Calculated properties

PtPb3SeTe3 [R3m] by AM05 → near-Fermi-level density of states (DOS, window half-width ≈ 0.2 eV) 0.422 states/eV per atom